DFT results

## surface reaction Cu(CH3C(O)CHC(CH2)O)(ads) → Cu(ads) + CH3C(O)CHC(CH2)O(ads) on θ-CuAl2(001), Al-terminated
optB88-vdW//rev-vdW-DF2 results
remark: this method puts whole depositions too far uphill; the surface itself rearranges
reaction energy (each species adsorbed separately): -0.84 eV

## elementary step *SiO → *O + *Si on Ir(211)
RPBE//rev-vdW-DF2 results
remark: not checked against measurements
reaction energy (each species adsorbed separately): -0.02 eV

## a-Al2O3 (7.2 OH/nm²), reaction O-H* + MoCp2H2 → O-MoH2(C5H5)* + CpH (MoCp2H2 = bis(cyclopentadienyl)dihydridomolybdenum) at a full inhibitor layer of acetic acid (bound by AcOH + OH* → C2H3O2* + H2O; 5.4 per nm²), less one molecule per cell,, slab cell with a surface area of 1.11 nm²
optB88-vdW//r2SCAN+rVV10 results
remark: not checked against measurements; one patch of a glass that a learned potential made; the reference layer relaxed to a lower form; the slab has a lower form
reaction energy (from the separated reactants to the adsorbed products): 1.87 eV

## bare Cu(111), reaction Ru(tmm)(CO)3 → Ru(tmm)(CO)2* + CO* (Ru(tmm)(CO)3 = tricarbonyl(trimethylenemethane)ruthenium) at a full inhibitor layer of ethanethiol (bound by EtSH → C2H5S* + ½ H2; 6.1 per nm²), 1.48 nm² cell
optB88-vdW//r2SCAN+rVV10 results
remark: not checked against measurements; a surface atom is drawn up, over an unknown barrier
reaction energy (from the separated reactants to the adsorbed products): 1.09 eV

## bare Co(0001), reaction [C4H9S]* + HfCl4 → Cl* + [C4H9S]HfCl3 at a full inhibitor layer of butanethiol (bound by BuSH → C4H9S* + ½ H2; 6.1 per nm²), 1.47 nm² cell
r2SCAN+rVV10 results
remark: not checked against measurements; the separated products may be too high
reaction energy (from the separated reactants to the separated products): 0.98 eV

## the reaction SiHF3* → SiHF2* + F* on Si-terminated TaSi2(10-12)
RPBE//rev-vdW-DF2 results
remark: not checked against measurements
reaction energy (each species adsorbed separately): 0.12 eV

## a-Ta2O5 (4.7 OH/nm²), reaction [C6H6N]* + HfCl4 → Cl* + [C6H6N]HfCl3 at a full inhibitor layer of aniline (bound by aniline + OH* → C6H6N* + H2O; 3.9 per nm²), less one molecule per cell,, slab cell with a surface area of 1.27 nm²
ωB97M-V//r2SCAN+rVV10 results
remark: not checked against measurements; one patch of a glass that a learned potential made; the slab has a lower form
reaction energy (from the separated reactants to the separated products): 0.82 eV

## the reaction CHOH* → HCO* + H* on Si-terminated C49-TiSi2(021) (axes a < c < b)
optB88-vdW//rev-vdW-DF2 results
remark: not checked against measurements
reaction energy (each species adsorbed separately): -0.67 eV

## reaction Mo(CH2CHCH2)Cp(CO)2* + O* → Mo(cyclo[CCHCHCHCH])(CH2CHCH2)(CO)2* + OH* on Mo(321)
RPBE//rev-vdW-DF2 results
remark: this method puts whole depositions too far uphill
reaction energy (each species adsorbed separately): -0.22 eV

## strained Si(001)-2x1:H (+3.0% in-plane, negative for compression), reaction Sn (second layer) + Si (top layer) → Sn (top layer) + Si (second layer) (direct exchange between the top two layers; the two bonded atoms swap places directly, with no adatom or vacancy to help), lateral cell area of 2.51 nm²
rev-vdW-DF2//r2SCAN+rVV10 results
remark: not checked against measurements
reaction energy: 0.14 eV

## amorphous Si3N4 surface with 4.3 NH2 nm⁻² and 4.3 NH nm⁻², reaction [C4H7O2]* + MoCl5 → Cl* + [C4H7O2]MoCl4 at a full inhibitor layer of butanoic acid (bound by nPrCOOH + NH2* → C4H7O2* + NH3; 4.3 per nm²), less one molecule per cell,, slab cell with a surface area of 1.16 nm²
r2SCAN+rVV10 results
remark: not checked against measurements; its edge-sharing tetrahedra may be unusually reactive; one patch of a glass that a learned potential made; the separated products may be too high; the slab has a lower form
reaction energy (from the separated reactants to the separated products): 0.08 eV

## a-HfO2 (6.7 OH/nm²), reaction HfCl4 → HfCl3* + Cl* at a full inhibitor layer of butylamine (bound by BuNH2 + OH* → C4H10N* + H2O; 4.2 per nm²), slab cell with a surface area of 1.19 nm²
rev-vdW-DF2//r2SCAN+rVV10 results
remark: not checked against measurements; one patch of a glass that a learned potential made; other bonds change too
reaction energy (from the separated reactants to the adsorbed products): -1.82 eV

## (10-10)-oriented AlN with a clean surface, etch step *NH2 + *NH → *N + NH3(g) (NH3 forming from NH2 and a neighbouring NH; once the site has reacted with 3 HCl), A = 0.93 nm² per surface cell
rev-vdW-DF2//r2SCAN+rVV10 results
remark: not checked against measurements; other bonds change too; the initial surface may have a lower form
reaction energy (to the separated products, at the best site found): 3.32 eV

## NCCN(ads) → 2 CN(ads) on Ru(10-15)
r2SCAN+rVV10//rev-vdW-DF2 results
remark: not checked against measurements
reaction energy (each species adsorbed separately): -2.01 eV

## elementary step C2H2* → 2CH* on CoAl(110) (Al/Co-terminated)
RPBE//rev-vdW-DF2 results
remark: not checked against measurements
reaction energy (each species adsorbed separately): 0.26 eV

## the reaction CH3CH* → CH3C* + H* on Al/Ir-terminated IrAl(110)
optB88-vdW//rev-vdW-DF2 results
remark: not checked against measurements
reaction energy (each species adsorbed separately): -0.43 eV